Calculated properties

IGZO (space group #10), aluminum replacing gallium neighboring a gallium vacancy (Al<sub>Ga</sub>–V<sub>Ga</sub>), cation-ordered cell, M = 0 μB at charge -1, M = 1 μB at charge -2, metastable structure in charge state -1 | HSE06 (remark: one charge is never the lowest (negative U); a lower electronic state was found; such values missed their lab check) | relaxation energy (charge -1, from the geometry of charge -2): 0.49 eV | Huang Rhys factor (charge -1, from the geometry of charge -2): 12 | effective phonon energy (charge -1, along the -1/-2 configuration coordinate): 27 meV | relaxation energy (charge -2, from the geometry of charge -1): 0.54 eV | Huang Rhys factor (charge -2, from the geometry of charge -1): 13 | effective phonon energy (charge -2, along the -1/-2 configuration coordinate): 29 meV